First-principles data

| Crystal | Case | Functional | Remark | Reaction energy (from the separated reactants to the adsorbed products, before desorption) [eV] |
|---|---|---|---|---|
| amorphous Si3N4 surface with 4.3 F/nm² and 4.3 NH/nm² | etch step (*N)2(*NH)SiF + HF(g) + H2O(g) → (*N)(*NH)SiF2 + *NH + H2O(g) (HF breaking the Si-N back bond (to *N), with H2O as the proton's relay), at the Si that starts bonded to F at 1.59, N at 1.69, N at 1.80 and N at 1.84 Å, whose 1.80 Å bond breaks, 1.16 nm² cell | rev-vdW-DF2//r2SCAN+rVV10 | not checked against measurements; its edge-sharing tetrahedra may be unusually reactive; one patch of a glass that a learned potential made; one site of one small amorphous model; the surface is metastable, as it has a lower form | -0.56 |